alpha-Si3N4 (P31c, #159), tantalum at an interstitial site (Ta_i)
functional: r2SCAN with HSE06 band edges
remark: a lower state may be missing; spin-orbit coupling matters here, and is left out; less sure for a partly filled d or f shell; the host's gap may be too narrow
double donor level (+2/+1) above E_v: 2.79 eV
double donor level (+2/+1) below E_c: 3.35 eV
transition level (+1/−1) above E_v: 4.71 eV
transition level (+1/−1) below E_c: 1.42 eV
double acceptor level (−1/−2) above E_v: 5.15 eV
double acceptor level (−1/−2) below E_c: 0.98 eV

(111) surface of silicon with one H atop every top-layer Si atom, etch step (*Si)SiH2F → *SiF + SiH2(g) (SiH2 leaving), 1.15 nm^2 surface supercell
functional: ωB97M-V//r2SCAN+rVV10 with a CCSD(T) cluster correction
remark: r2SCAN+rVV10 missed its lab check on barriers; the products lie above the transition state; the saddle covers only part of the step
activation energy E_a: 2.64 eV

tetragonal (P42/nmc) HfO2, clamped to the polar phase's (101) plane at 0% biaxial strain, in its own lowest orientation
functional: PBEsol
remark: not checked against measurements
orientationally averaged ε_∞: 5.18

gas-phase reaction In(dmae)3 → In(dmae)2 + dmae, dmae: 2-dimethylaminoethoxo
functional: a collision-limit estimate on ωB97M(2)//PBE0-D3(BJ)
remark: not checked against measurements
common logarithm of an upper bound on the high-pressure-limit rate constant in s⁻¹ at 200 °C: -17.2
common logarithm of an upper bound on the high-pressure-limit rate constant in s⁻¹ at 300 °C: -10.4
common logarithm of an upper bound on the high-pressure-limit rate constant in s⁻¹ at 400 °C: -5.6

BaCd (Pm-3m), r2SCAN structure
functional: PBEsol + Boltzmann transport with a constant mean free path
remark: not checked against measurements
three-axis-averaged transverse orbital Δρ/ρ(0) at Bℓ = 100 T nm (ℓ the mean free path): 0.41 %
three-axis-averaged transverse orbital Δρ/ρ(0) at Bℓ = 1000 T nm (ℓ the mean free path): 25 %
orbital contribution to the longitudinal magnetoresistance at Bλ = 100 T nm, averaged over x, y and z: 0.061 %
orbital contribution to the longitudinal magnetoresistance at Bλ = 1000 T nm, averaged over x, y and z: 2.5 %

breaking of the germanium-germanium bond in GeH(OH)2-GeH3 (a molecular model of germanium) by the HF2⁻ ion in water, 3 additional explicit water molecules, 1 M etchant, associative mechanism
functional: ωB97M-V/SMD//B3LYP-D4
remark: this method missed its lab check
relative free energy of the product complex (PC) at 25 °C, with the sum of the isolated reactants set to zero: -16.1 kJ mol⁻¹

hawleyite (CdS), arsenic at an interstitial site (As_i)
functional: r2SCAN with HSE06 band edges
remark: a lower state may be missing; a charge may not be stable; such peaks were too low in GaN
emission peak energy for radiative electron capture in charge state +2: 0.89 eV

amorphous Ga2O3 (a-Ga2O3), O atom (bonded to 3 Ga; 3.08 Å from the defect) at interstitial H (charge -1; as a hydroxyl; nearest metals Ga at 2.4 Å, Ga at 2.4 Å, Ga at 2.5 Å, Ga at 2.8 Å and Ga at 3.2 Å)
functional: r2SCAN
remark: not checked against measurements; a learned potential made the glass; metals trap two of the electrons, and in HSE06 such forms are almost never as stable as charge +1; includes a lasting rearrangement of the glass; without the cell's charged background, about 0.2 eV higher per unit of positive charge; with the core hole its sign may differ
O 1s BE shift (initial state only) vs. mean O BE of the defect-free film: 0.22 eV
initial-state contribution to the O 1s binding energy shift, referenced to the same atom with no defect present: 0.09 eV

gaseous OsCl3⁻, quintet, anion of: osmium trichloride
functional: ωB97X-D3(BJ)
distance from central Os to ligand Cl: 2.337 Å
θ_Cl-Os-Cl: 120 °

surface step CHOH(ads) → COH(ads) + H(ads) on CsCl-structured RuSi(110) with mixed Ru/Si termination
functional: r2SCAN+rVV10//rev-vdW-DF2
remark: not checked against measurements
reaction energy with each species adsorbed separately: 0.14 eV

W(110)/a-HfO2/W(110) MIM structure with 6.2 added oxygen atoms per nm², mean line of the regular Hf atoms 3 to 5.5 Å from the metal in the amorphous HfO2 in a stack
functional: PBEsol on r2SCAN geometries
remark: one small model of the interface; the stack has a lower, rebuilt form; the frozen core made Hf's shifts 21% too large in test molecules
spread (standard deviation) of initial-state 4f core-level shifts among hafnium atoms: 0.20 eV

amorphous In-Zn oxide (In:Zn = 5:1), O atom (bonded to 4 In at 2.10 to 2.50 Å), defect-free, quenched sample 1
functional: HSE06 on r2SCAN geometries
remark: such values missed their lab check; a learned potential made the glass
¹⁷O QCC (C_Q): 3.02 MHz

OsAl (Pm-3m), Cl trapped at a vacancy of Os, Cl next to 8 Al and 5 Os
functional: r2SCAN
energy quantum of the softest of the three localised chlorine vibrations with the host held fixed: 17 meV
Cl vibrational energy ħω (middle of three modes, frozen host lattice): 17 meV
ħω_max of the three Cl modes (fixed host): 21 meV

lone gold adatom on suspended monolayer 1H-MoS2 with one Mo and three of its coordinating S atoms missing, cut from the upper surface, as adsorbed, incident from above, supercell with 77 atoms in the sheet
functional: HSE06+rVV10 on r2SCAN+rVV10 geometries
highest occupied level relative to vacuum on the atom side: -6.05 eV
absolute LUMO level on the vacuum scale, atom side: -5.08 eV

clean (0001) surface of ruthenium, reaction TiCl4 → TiCl4* (between the inhibitors) at a full inhibitor layer of bis(dimethylamino)dimethylsilane (bound by SiMe2(NMe2)2 → SiC6H17N2* + ½ H2; 1.9 per nm²), simulation cell cross-section 1.57 nm²
functional: rev-vdW-DF2//r2SCAN+rVV10
remark: not checked against measurements; the inhibitors move aside, over an unknown barrier; the top may be a constrained point on the way into the layer
E_TS − E(separated reactants): -0.41 eV

polar o-phase of Hf0.5Zr0.5O2 (Pca2_1) with Ge substituting 6.25% of the cations and 3.12% of the O sites left vacant without charge compensation, zero stress, single Hf15Zr15Ge2O62 SQS, single domain, axis 1 ∥ long axis, axis 3 ∥ P (fluorite reference)
functional: r2SCAN
remark: not checked against measurements; functionals disagree widely
e33 piezoelectric coefficient: -1.50 C/m²

gas-phase reaction AlH2(CH3) → AlH(CH2) + H2
functional: ωB97M-V//PBE0-D3(BJ)
remark: this method missed its lab check on main-group barriers
ΔH‡ at 298 K for one step: 296.2 kJ mol⁻¹

[Fe(C3H4N2)(H2O)5]2+ in water, octahedral, quintet, ligand bound by 1 ring N, protonated at ring N; ligand, in any protonation state: pyrazole
functional: B3LYP-D4/C-PCM with no outer waters
Fe–N(ring) bond length: 2.111 Å
shortest bond distance between iron and an aqua ligand: 2.150 Å
longest Fe–OH2 bond length: 2.247 Å

the gas-phase reaction BH2(nPr) → BH3 + propene
functional: transition-state theory on ωB97M-V
remark: not checked against measurements; the saddle lies below the separated products
log10 k∞ (s⁻¹) at 200 °C: 2.9
log10 k∞ (s⁻¹) at 300 °C: 5.2
log10 k∞ (s⁻¹) at 400 °C: 6.3

amorphous ternary oxide containing indium and zinc in a mole ratio of 1 to 5, Zn atom (neighbours O at 1.97, 1.97, 1.99 and 2.02 Å; nearest metal Zn at 2.89 Å; 3.48 Å from the defect) at an O vacancy (charge +2; the missing O was bonded to 4 Zn; nearest metals Zn at 1.9 Å, Zn at 2.0 Å, Zn at 2.1 Å, Zn at 2.5 Å and Zn at 2.9 Å)
functional: r2SCAN
remark: not checked against measurements; a learned potential made the glass; without the cell's charged background, about 0.2 eV higher per unit of positive charge; with the core hole its sign may differ
Zn 1s BE shift (initial state only) vs. mean Zn BE of the defect-free film: -0.07 eV
initial-state contribution to the Zn 1s binding energy shift, referenced to the same atom with no defect present: -1.10 eV

MgO(111) pre-fluorinated to 13.1 bridging F/nm², with 3.3 O/nm² subsequently replaced at 2 F per O, reaction O(surface) + F2(g) → 2 F(surface) + 1/2 O2(g), 0.92 nm^2 surface supercell
functional: HSE06//r2SCAN+rVV10
remark: not checked against measurements; a rebuilt layer, which a real surface needn't reach
mean energy of reaction for building up this coverage from zero: -4.51 eV

the reaction Mo((CH3)3CN)2* → Mo(CH3C(CH2)(CH3)N)((CH3)3CN)* + H* on Si-terminated hexagonal MoSi2(10-11)
functional: rev-vdW-DF2
C-H bond length in the transition state (breaking bond): 1.44 Å
absolute value of the transition-state imaginary frequency, frozen slab: 1342 cm^-1
net Bader charge of the adsorbate at the transition state: -1.96 e
change in forward activation energy on including zero-point energy: -0.19 eV

CH3C(CH)NC on the mixed nickel/silicon-terminated NiSi (111) surface
functional: optB88-vdW//rev-vdW-DF2
remark: the same calculation in rev-vdW-DF2 missed its lab check; the surface itself rearranges
energy of formation from CH4(g), NH3(g) and H2(g): 4.70 eV

clean C54-TiSi2(001), reaction Hf(NMe2)4 → C8H23HfN4* + H* (by C-H scission; Hf(NMe2)4 = tetrakis(dimethylamido)hafnium) at a full inhibitor layer of pyridine (bound by pyridine → C5H4N* + H*; 3.8 per nm²), less one molecule per cell,, simulation cell cross-section 1.57 nm²
functional: optB88-vdW//r2SCAN+rVV10
remark: not checked against measurements; from a constrained structure, not a true saddle; its electronic state is in doubt; the slab has a lower form
E_TS − E(separated reactants): 0.66 eV
surface reaction barrier starting from the adsorbed state: 1.83 eV
change in transition-state energy on inhibition, inhibited minus uninhibited, most favourable site on each surface: 2.97 eV

N_O in amorphous In-Ga-Zn-O (In:Ga:Zn = 2:1:1), O site, original bond lengths 1.97 Å (Zn) and 2.16, 2.18, 2.26 Å (In)
functional: HISS
remark: a learned potential made the glass; not checked against measurements, and a related check on crystals missed; a single hole may be bound too weakly; one site in one model
effective correlation energy U: 0.23 eV

amorphous ternary oxide containing indium and gallium in a mole ratio of 1 to 1, Ga atom (neighbours O at 1.82, 1.85, 1.90 and 2.31 Å; H at 1.69 Å; nearest metal Ga at 2.95 Å; 1.69 Å from the defect) at an O vacancy holding one H (charge +1; as H on metal; the missing O was bonded to 3 In and 1 Ga; nearest metals Ga at 1.8 Å, In at 2.3 Å, In at 2.4 Å, Ga at 3.2 Å and In at 3.3 Å)
functional: HSE06 ΔSCF on r2SCAN geometries
remark: not checked against measurements; a learned potential made the glass; without the cell's charged background, about 0.2 eV higher per unit of positive charge
Ga 2p core-level binding energy shift relative to the Ga average in the defect-free film: 0.08 eV

TiCl4 adsorbed on Ge(110), with one H on each top Ge atom, coverage 0.74 per nm², intact
functional: HSE06-D3//r2SCAN+rVV10
remark: not checked against measurements
energy of adsorption, negative when adsorption is favorable: -0.50 eV

α-ThSi2-type LaGe2 (I41/amd, #141), DFT-r2SCAN optimised crystal structure
functional: r2SCAN + spin-orbit coupling + Boltzmann transport with a constant mean free path
remark: the same calculation in r2SCAN missed its lab check
ordinary Hall coefficient R_0 at 295 K in a weak field parallel to a (negative for electron-like carriers): -3.34 ×10⁻¹⁰ m³/C
ordinary Hall coefficient R_0 in the low-field limit (T = 295 K, H ∥ c, negative for electrons): -12.2 ×10⁻¹⁰ m³/C
ordinary ⟨R_H⟩ (295 K, B → 0, orientation average): -6.31 ×10⁻¹⁰ m³/C

TaC (Fm-3m), randomly placed O atoms on C sites, 2.9 per 100 lattice sites, or 6% of the C sites
functional: PBEsol
RMS atomic displacement from lattice sites: 0.06 Å
largest principal strain against the perfect crystal at equal volume (in any cell, uncertain by up to 2 points): 0.1 %

free-standing monolayer 2H-MoTe2 with O replacing Te next to a vacancy of Te in the opposite Te plane
functional: r2SCAN+rVV10
remark: not checked against measurements
pair binding energy (neutral defects, energy cost of separating the pair): 0.54 eV

amorphous indium gallium zinc oxide with an atomic ratio of In:Ga:Zn = 2:2:1, O atom (bonded to 1 In and 2 Ga at 1.85 to 2.21 Å), pristine structure from quench run 2
functional: r2SCAN
remark: such values missed their lab check; a learned potential made the glass
¹⁷O QCC (C_Q): 5.15 MHz
asymmetry parameter η of the electric field gradient tensor: 0.22

Ga1 In1 O4 Zn1 (P2/m, #10), vacancy–magnesium defect pair (V_O–Mg_Zn), cation-ordered model, O sublattice site surrounded by 3 In + 1 Zn at 2.12 Å on average, spin moment 1 μB at charge +1 and 0 μB at charge 0, higher-energy local minimum at charge 0
functional: HISS
remark: one charge is never the lowest (negative U); the pair isn't bound at some charges; such values missed their lab check
emission FWHM at 0 K for hole capture in charge state 0: 0.46 eV